Calculated properties

Q: What does r2SCAN meta-GGA give for the Cu_{i} defect in ordered W0.25Mo0.75 in Fm-3m?
A: The V(host + one Cu atom) − V(host) is 19.1 Å³ and the change in the cell's net magnetic moment due to a single copper interstitial is 0.00 μ_B.